Calculated properties

r2SCAN+rVV10 run on MgCr₂ZrTe₅ (space group P6̄m2) finished: density = 5.72 g/cm³, energy above competing phases = 265 meV/atom, cohesive energy = 3.58 eV/atom, states at Fermi level = 0.18 per eV per atom